Within harmonic transition-state theory on RPBE//rev-vdW-DF2, the bond-breaking step CH3CH(CH3)OH* → CH3CH(CH2)OH* + hydrogen adatom on molybdenum (110) with a preadsorbed C6H6 density of 1.7 nm⁻² (1.75 nm² cell) (remark: any barrier to entering the layer is left out; may be too fast, as any rise to the separated fragments isn't counted) is found to have a log10 of the reaction probability per collision from the gas (300 °C, if the layer doesn't block it) of -16.1.

dissociation of one CH3CH(CH2)CH3 ligand from adsorbed Al(CH3CH(CH2)CH3)3, giving Al(CH3CH(CH2)CH3)2* and CH3CH(CH2)CH3*, on Al/Sc-terminated Al3Sc(111) at an I precoverage of 5.4 nm⁻² (2.03 nm² cell) was studied in harmonic transition-state theory on optB88-vdW//rev-vdW-DF2 (remark: the same calculation in rev-vdW-DF2 missed its lab check on clean surfaces' barriers; the saddle has no imaginary mode on a rigid slab; any barrier to entering the layer is left out; may be too fast, as any rise to the separated fragments isn't counted), where its log10 of the reaction probability per collision from the gas (300 °C, if the layer doesn't block it) equals -6.5.

the reaction NiCl2* → NiCl* + Cl* on Ni/Si-terminated NiSi(111) precovered with 6.9 Cl per nm² (1.16 nm² cell) was studied in harmonic transition-state theory on rev-vdW-DF2 (remark: this method missed its lab check on clean surfaces' barriers; the saddle has no imaginary mode on a rigid slab; the layer rearranges into a higher form than its reference, and a lower one may exist), where its log10 of the reaction probability per collision from the gas (300 °C, if the layer doesn't block it) equals 0.0.

Within harmonic transition-state theory on r²SCAN+rVV10//rev-vdW-DF2, the reaction Rh(acac)(cod)* → Rh(cod)* + acac* on Rh(111) precovered with 2.5 CH3 per nm² (1.57 nm² cell, acac: acetylacetonate, cod: 1,5-cyclooctadiene) (remark: the same calculation in rev-vdW-DF2 missed its lab check on clean surfaces' barriers; the layer rearranges into a higher form than its reference, and a lower one may exist; the search may have missed a lower arrangement of the layer; any barrier to entering the layer is left out; DFT didn't follow the whole path; the slab's lower magnetic state isn't used; may be too fast, as any rise to the separated fragments isn't counted) is found to have a log10 of the reaction probability per collision from the gas (300 °C, if the layer doesn't block it) of 0.0.

CH3OH* → CH2OH* + H* on Ir(211) precovered with 1.6 hfac nm⁻² (1.82 nm² cell, hfac: hexafluoroacetylacetonate) was studied in harmonic transition-state theory on rev-vdW-DF2 (remark: this method missed its lab check on clean surfaces' barriers; any barrier to entering the layer is left out), where its log10 of the reaction probability per collision from the gas (300 °C, if the layer doesn't block it) equals 0.0.

Within harmonic transition-state theory on RPBE//rev-vdW-DF2, the reaction SiH2I2* → SiHI2* + H* on Si-terminated Mo3Si(110) precovered with 8.9 Si per nm² (1.35 nm² cell) (remark: DFT didn't follow the whole path) is found to have a log10 of the reaction probability per collision from the gas (300 °C) of -11.5.

Within harmonic transition-state theory on r²SCAN+rVV10//rev-vdW-DF2, the reaction Co(tmeda)Cl2* → Co(CH3N(CH3)CH2CHN(CH3)CH3)Cl2* + H* on Si-terminated CoSi2(111) precovered with 6.1 I per nm² (1.49 nm² cell, tmeda: tetramethylethylenediamine) (remark: the same calculation in rev-vdW-DF2 missed its lab check on clean surfaces' barriers; the barrier may be too high, as the path starts above the reactants' lowest state; the layer rearranges into a higher form than its reference, and a lower one may exist; the search may have missed a lower arrangement of the layer; may be too fast, as any rise to the separated fragments isn't counted) is found to have a log10 of the reaction probability per collision from the gas (300 °C, if the layer doesn't block it) of -24.2.

Within harmonic transition-state theory on RPBE//rev-vdW-DF2, the reaction NiCp(NO)* → Ni(NO)* + (Cp)* on Ni-terminated δ-Ni2Si(100) (axes b < a < c) precovered with 3.8 Cl per nm² (1.05 nm² cell) (remark: the barrier may be too high, as the path starts above the reactants' lowest state; the layer rearranges into a higher form than its reference, and a lower one may exist; may be too fast, as any rise to the separated fragments isn't counted) is found to have a log10 of the reaction probability per collision from the gas (300 °C, if the layer doesn't block it) of -8.9.